Computed values

According to HSE, Pb$_7$Se$_6$Te (#2) has a calculated widest gap in the density of states around E$_F$ of 0.805 eV and a calculated energy separation between the highest filled and lowest empty states of 0.805 eV.
At the GGA-PBEsol level, neutral V$_\text{O}$ (next to 1 Bi and 1 Sc) in BiO$_3$Sc (#2) (30-atom supercell, elemental reference states) shows a defect formation energy of 3.6 eV.
According to MS2, Cs$_2$H$_6$MnNa (#164) has a largest atomic spin magnetic moment of 1.940 Bohr magnetons.
According to BLYP, the (010) surface of ZrVS4 (Pc) (12.0 Å film) has an electron work function of 4.9 eV.